Simulation summary

Task: estimate the DFT-r2SCAN result for Na5NiSO2 in P4/mmm (remark: doubtful: the average over energy may be far from the value at the Fermi level itself, and can even change the other way).
Answer: N(E) within ~0.2 eV of EF 0.616 states/eV per atom

Q: What does DFT-PBE give for rock-salt NbN (in the ZrN lattice)?
A: The N(E) within ~0.2 eV of EF is 0.556 states/eV per atom and the Fermi velocity averaged over the Fermi surface is 7.448 10⁵ m/s.

Task: estimate the rev-vdW-DF2 result for VMoSi4 in F222 (on the lattice of TiMoSi4).
Answer: N(E) within ~0.2 eV of EF 0.567 states/eV per atom

Q: What does DFT-r2SCAN give for Li2MgGa in P63/mmc?
A: The N(E) within ~0.2 eV of EF is 0.435 states/eV per atom.